DFT results

crystal, space group, system, functional, remark, result
surface-fluorinated monoclinic HfO₂(001) bearing 7.6 bridging fluorine atoms per square nanometer, -, "surface Hf atom (bonded to 4 O and 2 F, and to Cl of the adsorbate; 1.1 Å below the adsorbate-free surface's top heavy atom) beside intact adsorbed TiCl4, surface coverage 0.95 nm⁻²", r²SCAN on r²SCAN+rVV10 geometries, "one of several forms of this termination; the surface is metastable, as it has a lower form", "Bader charge of Hf (ground state) 2.67 e; Bader charge of Hf (with the core hole, counting its charge) 2.81 e"
alpha-quartz GeO₂, -, "Hf-on-Ge substitution next to a vacancy on the Ge sublattice, charge 0, atom: Hf with 5 O at 1.94 to 2.74 Å, part of the defect", r2SCAN, -, Bader charge of Hf (ground state) 2.63 e
Ni₂Al₃, #164, "vacancy-assisted Hf migration, from substitutional Hf on the Ni sublattice plus an Ni vacancy, the most stable pair having Hf on an Al site", r2SCAN, -, Bader charge of Hf (at the transition state) 1.01 e; magnetic moment of Hf (at the transition state) 0 μB; relaxation volume (at the transition state) 15.9 Å³; shortest Hf-Ni distance (at the transition state) 2.61 Å; shortest Hf-Al distance (at the transition state) 2.62 Å
metal-insulator-metal stack of monoclinic (010) HfO₂ with (001) TiN electrodes and an additional oxygen dose of 7.5 × 10¹⁴ atoms/cm², -, Hf atom (bonded to 6 O at 1.99 to 2.17 Å; 2.0 Å from the defect's centre; 3.1 Å into the monoclinic HfO2(010) from the electrode's outer plane) at an O vacancy (4.1 Å into the monoclinic HfO2(010) from the electrode's outer plane) in a stack, r2SCAN, one small model of the interface; includes a wider rearrangement of the stack; atoms move off their sites; the defect has rebonded away from its first site; a lower structure may be missing, Bader charge of Hf (ground state) 2.70 e; gain of electrons on the atom with a core hole (in the bands within about 1 eV of the Fermi level) 0.23
A-La₂O₃, -, "Ge-on-La substitution next to a Hf-on-La substitution, charge +2, atom: Hf with 6 O at 2.09 to 2.17 Å, part of the defect", r2SCAN, -, Bader charge of Hf (ground state) 2.61 e
orthorhombic-phase Hf₀.₅Zr₀.₅O₂ with TiN(111) top and bottom electrodes and 5.6 O atoms added per nm², -, Hf atom (bonded to 6 O at 2.05 to 2.43 Å and 1 N at 2.09 Å; bonded to the added N; 2.8 Å into the orthorhombic Hf0.5Zr0.5O2 from the electrode's outer plane that the polarization points towards) at N on O's site (1.5 Å outside the electrode's outer plane that the polarization points towards) in a stack, r2SCAN, one small model of the interface; the oxide has a head-to-head domain wall, Bader charge of Hf (ground state) 2.60 e; gain of electrons on the atom with a core hole (in the bands within about 1 eV of the Fermi level) 0.54